First-principles data

cubic HfNiGe (space group F-43m)
functional: r²SCAN
hole mass (harmonic mean over directions): 0.480 m_e

tetragonal RuCoNiAl (space group I-4m2)
functional: HSE06
remark: doubtful: it includes the strain energy of another functional's geometry
energy of formation: -0.3 eV per atom